a-InGaZnO4 (low density, 5.53 g/cc), O atom (bonded to 1 Ga and 3 Zn; 2.75 Å from the defect) at an O vacancy holding two H (charge +2; as one H on metal and a hydroxyl; the missing O was bonded to 2 In and 1 Zn; nearest metals In at 2.1 Å, In at 2.1 Å, Zn at 2.6 Å, Zn at 3.6 Å and Zn at 3.6 Å) | HSE06 on r2SCAN geometries (remark: such values missed their lab check; a learned potential made the glass) | quadrupole coupling C_Q of ¹⁷O 2.94 MHz
an adatom of W on free-standing monolayer WSi2N4 | r2SCAN+rVV10 (remark: not checked against measurements) | binding energy of the free neutral atom to the sheet (positive if bound) 0.37 eV
Ti (space group P6_3/mmc), Si randomly substituted for Ti, concentration of 6.2 per 100 host sites | DFT (PBEsol) | root-mean-square displacement of the atoms from their lattice sites 0.11 Å | largest principal strain against the perfect crystal at equal volume (in any cell, uncertain by up to 2 points) 0.5 %
amorphous SiO2 bearing 4.1 fluorine atoms per square nanometer, inhibitor layer of (dimethylamino)trimethylsilane (bound by SiMe3(NMe2) → SiC3H9* + C2H6N*, opening a bond of the surface), in-plane cell area 1.45 nm² | rev-vdW-DF2//r2SCAN+rVV10 (remark: r2SCAN+rVV10 missed its lab check on layers' densities and losses; one more molecule would fit; one patch of a glass that a learned potential made; sensitive to the site; the slab has a lower form; this layer may not form) | reaction energy per added molecule (from 0 to 0.7 per nm²) -2.08 eV | reaction energy per added molecule (from 0.7 to 1.4 per nm²) -0.58 eV
gaseous CF2=CH, name: 2,2-difluorovinyl radical | binary-encounter-Bethe (BEB) theory on Hartree-Fock orbitals with an ωB97M-V threshold (remark: not checked against measurements) | total electron-impact ionization cross section at 100 eV 5.31 Å² | total electron-impact ionization cross section at 200 eV 4.73 Å² | total electron-impact ionization cross section at 500 eV 3.05 Å² | total electron-impact ionization cross section at 1000 eV 1.92 Å²
fluorosilicate glass (SiOF) with 7% F (modelled as Si36F8O68), reaction Si-O + HCl → Si-Cl + H-O of one molecule with one Si-O bond, at one 1.63 Å bond picked for a low transition state, with the attacked Si bonded to 4 O, and the leaving O to 2 Si at an angle of 132° to the bond | PBE0-D3(BJ) on r2SCAN+rVV10 geometries (remark: the glass is a bond-switching model) | calculated gap of the cell at Γ (before the molecule comes) 8.47 eV | calculated gap of the cell at Γ (with the molecule beside it, before it reacts) 7.96 eV | calculated gap of the cell at Γ (in the product) 8.09 eV
N(CH3)2(a) → CH3NCH2(a) + H(a) on the Si-terminated (112) face of the tetragonal polymorph of WSi2 | rev-vdW-DF2 (remark: not checked against measurements; the surface itself rearranges) | reaction energy (each species adsorbed separately) 0.25 eV
Pt3I8 (space group P4_12_12) | rev-vdW-DF2 | highest phonon frequency, without LO-TO splitting 187 cm-1 | zero-point energy 0.018 eV/atom | vibrational entropy at 298 K per mole of formula units 535.4 J/(mol K)
gaseous BMe2(NMe3), name: dimethyl(trimethylamine)boron | binary-encounter-Bethe (BEB) theory on Hartree-Fock orbitals with an ωB97M-V threshold (remark: not checked against measurements) | electron-impact ionization rate coefficient (Maxwellian electrons, kT = 2 eV) 2.8e-15 m³/s | electron-impact ionization rate coefficient (Maxwellian electrons, kT = 3 eV) 9.7e-15 m³/s | electron-impact ionization rate coefficient (Maxwellian electrons, kT = 5 eV) 3.7e-14 m³/s | electron-impact ionization rate coefficient (Maxwellian electrons, kT = 10 eV) 1.5e-13 m³/s
neutral loss of OH on electron ionization of gaseous InF(OH)2 (products: InF(OH)⁺ + OH + 2 e⁻) | B2GP-PLYP-D3(BJ)//ωB97X-D3(BJ) (remark: not checked against measurements) | thermochemical threshold energy at 0 K 11.80 eV
monoclinic HfO2 (space group P21/c), As on Hf's site, net spin 1 μB at charge -4 and 0 μB at charge -5 | HISS (remark: it has rearranged away from the named sites; one charge is never the lowest (negative U); an unsure charge correction; such values missed their lab check) | relaxation energy (charge -4, from the geometry of charge -5) 0.93 eV | Huang Rhys factor (charge -4, from the geometry of charge -5) 37 | effective phonon energy (charge -4, along the -4/-5 configuration coordinate) 19 meV | relaxation energy (charge -5, from the geometry of charge -4) 0.92 eV | Huang Rhys factor (charge -5, from the geometry of charge -4) 36 | effective phonon energy (charge -5, along the -4/-5 configuration coordinate) 20 meV
gaseous SiCl2(NCO), name: dichloro(isocyanato)silicon | ωB97M-V//ωB97X-D3(BJ) | Si 3s share of the extra electron's orbital in the relaxed anion 32 % | Si 3p share of the extra electron's orbital in the relaxed anion 31 % | Cl 3p share of the extra electron's orbital in the relaxed anion 24 % | N 2p share of the extra electron's orbital in the relaxed anion 4 % | root-mean-square radius of the extra electron's orbital in the relaxed anion 2.0 Å
AlCp adsorbed on Al-terminated Al3Ta(110) | detailed balance with unit sticking on r2SCAN+rVV10//rev-vdW-DF2 (remark: the same calculation in rev-vdW-DF2 missed its lab check on binding energies) | log10 of the desorption rate constant in s⁻¹ (200 °C) -0.6 | log10 of the desorption rate constant in s⁻¹ (300 °C) 2.3 | log10 of the desorption rate constant in s⁻¹ (400 °C) 4.3
AlN(0001), with three F for every four top Al atoms, etch step *AlF + HF(g) → *AlF-F + H (on 1 N) (HF splitting its H-F bond), before the step, one N at the site has bonded Al neighbors at 1.91, 1.91, 1.91 and 1.91 Å, simulation cell area 1.00 nm² | r2SCAN+rVV10 (remark: the polar slab has an unscreened field; the saddle covers only a later part of the step) | change in the cell's outward dipole (at the transition state, from the surface before the step) 0.23 e Å
gas-phase reaction Zr(OtBu)4 → Zr(OH)(OtBu)3 + Me2C=CH2 | ωB97M-V//PBE0-D3(BJ) (remark: not checked against measurements) | reaction enthalpy at 298 K 73.6 kJ/mol | Gibbs energy of reaction at 298 K and 1 bar 20 kJ/mol | Gibbs energy of reaction at 500 K and 1 bar -19 kJ/mol | Gibbs energy of reaction at 700 K and 1 bar -58 kJ/mol
bond scission of adsorbed CH2CH that gives CH2* and CH* on the Si-terminated (111) surface of NiSi2 | rev-vdW-DF2 (remark: not checked against measurements) | reaction energy (each species adsorbed separately) 1.00 eV